Simulation summary

We ran HSE06 ΔSCF on r²SCAN geometries on a Ga atom (with a share of the trapped electrons; neighbours O at 1.82, 1.85 and 1.88 Å; nearest metal In at 2.69 Å; 4.02 Å from the defect) at interstitial H (charge -1; as a hydroxyl; nearest metals In at 2.6 Å, In at 2.6 Å, In at 2.8 Å, In at 2.9 Å and Zn at 2.9 Å) in a-InGaZnO (In:Ga:Zn = 10:1:1) (remark: not checked against measurements; a learned potential made the glass; metals trap two of the electrons, and in HSE06 such forms are almost never as stable as charge +1; includes a lasting rearrangement of the glass; without the cell's charged background, about 0.2 eV higher per unit of positive charge) and found that its Ga 2p core-level binding energy shift relative to the Ga average in the defect-free film is -0.37 eV. We ran HSE06 on r²SCAN geometries on a Ga atom (bonded to 4 O; to 5 O without the defect; 3.34 Å from the defect) at interstitial H (charge +1; as a hydroxyl; nearest metals Ga at 2.4 Å, Zn at 2.4 Å, Ga at 2.6 Å, Ga at 3.1 Å and Ga at 3.3 Å) in amorphous oxide of Ga and Zn in the atomic ratio 2:1 (remark: such values missed their lab check; a learned potential made the glass; the sign means little, as η is near 1) and found that its ⁷¹Ga quadrupole coupling constant (C_Q) is -6.6 MHz. When an O atom (bonded to 4 In at 2.19 to 2.28 Å) in a-InGaZnO (In:Ga:Zn = 4:1:1) (non-defective cell, melt-quench realization 5) is calculated with LAK on r²SCAN geometries (remark: such values missed their lab check; a learned potential made the glass; the sign means little, as η is near 1), the C_Q(¹⁷O) is 2.08 MHz. When the yttrium-scandium pair (YHf–ScHf) in HfZrO4 (space group Pc) (polar orthorhombic phase, Hf and Zr in alternate (001) planes, charge -1, spin 1/2, about C1 symmetry, nucleus: Sc with 7 O at 2.05 to 2.32 Å, part of the defect, 2.05 Å from the atom with the most spin) is calculated with DFT-HSE06 (remark: not checked against measurements; this charge is never the stable one), the eQV_zz/h at the ⁴⁵Sc nucleus is 17.7 MHz and the asymmetry parameter of the electric-field-gradient (EFG) tensor is 0.71. When the vacancy-carbon pair (VS–CS) in 2H-WS2 (space group P63/mmc) (2H, lattice fixed at experiment, q = -1, Cs (nearly C3v)) is calculated with DFT-PBEsol, the interatomic distance d_C–W from the defect C, averaged over 3 adjacent W atoms is 1.974 Å. We ran r²SCAN+rVV10 on the band of the bend of CH bonded to two C and two Mo (mixed with the bend of CH bonded to two C and Mo; C-C stretch of CH bonded to two C and two Mo; the 6th highest in wavenumber of 7 such; 2 modes per cell) at the reacting site after the step RuCp2 → Ru(C5H5)* + C5H5* on clean Mo(110) surface (supercell cross-section 1.1 nm²) (remark: such values missed their lab check in r2SCAN+rVV10; the product may have lower forms) and found that its harmonic wave number of the lowest-energy mode in the band is 870 cm⁻¹ and its highest harmonic frequency in the band is 875 cm⁻¹. We ran ωB97X-D3(BJ) on the reactant complex of the gas-phase abstraction Ir(EtCp)(CO)2 + O → Ir(cyclo[C(CHCH3)CHCHCHCH])(CO)2 + OH (S = 1) and found that its scissile C–H bond distance is 1.10 Å, its C-H Mayer bond order (bond broken by the reaction) is 0.93, its r_O–H (bond formed during the reaction) is 2.58 Å and its MBO(O–H) for the bond formed during the reaction is 0.00. We ran RPBE//rev-vdW-DF2 on the reaction Ir(cyclo[CCH2CH2CHCHCH2CH2CH])(EtCp)* → Ir(EtCp)* + cyclo[CCH2CH2CHCHCH2CH2CH]* on Ir(100) (remark: an adsorbate's ring lies on the surface, and has nearly left its metal; the saddle has no imaginary mode on a rigid slab; the barrier may be too low, as DFT didn't follow the whole path) and found that its forward barrier Ea,fwd, referenced to the adsorbed reactant is 0.92 eV. When polar orthorhombic (Pca21) Hf0.5Zr0.5O2 with uncompensated vacancies on 3.12% of the O sites ((111) film at +2% biaxial strain, one quasi-random Hf16Zr16O62 cell, uniform polarization reversal with oxygen crossing the cation planes, through Pbcm) is calculated with r²SCAN+rVV10 (remark: not checked against measurements), the ferroelectric switching barrier is 150.6 meV per formula unit, the total energy change on polarization reversal with the dopant configuration frozen is -3.1 meV per formula unit, the switched charge density along c divided by two (Ps) is 69.0 μC cm⁻² and the out-of-plane spontaneous polarization is 39.5 μC cm⁻². When an ordered monolayer of the phosphonic acid C7H9O3P (R-PO(OH)2 → RPO3H* + ½ H2, R = benzyl) on bare Ru(0001) surface (4.54 × 10¹⁴ molecules/cm², 2 per cell) is calculated with rev-vdW-DF2 (remark: this kind of calculation missed its lab check; such tilts were far too large), the average tail tilt angle from the surface normal is 51.5 degrees. When the boron-boron pair (BSi–BC) in 3C-SiC (space group F-43m) (3C polytype, charge -1, spin 1/2, about C3v symmetry, nucleus: C with 4 Si at 1.88 to 1.90 Å, 6.09 Å from the atom with the most spin, mean of 3 alike) is calculated with r²SCAN on HSE06 geometries, the net unpaired spin inside the atomic Voronoi polyhedron is 0.012 electrons. When randomly placed Pt atoms on Al sites in Al (space group Fm-3m) (12.0 defects per 100 lattice sites) is calculated with DFT-PBEsol, the root mean square deviation (RMSD) of atomic positions from the lattice sites is 0.11 Å and the maximum principal strain relative to the perfect crystal at equal volume, in any cell, ±2 percentage points is 0.7 %.